Computed values

EuMn2As2 [P-3m1] | r²SCAN (remark: not the ground state) | net moment: 3.27 μB/atom
CuMoF6 [R-3] | PBEsol+SOC | net moment: 0.12 μB/atom
MnSnAl [No. 131] | HSE06 | net moment: 1.23 μB/atom
Fe2Sb2O7 [C2/m] | HSE06 (remark: not the ground state) | net moment: 0.73 μB/atom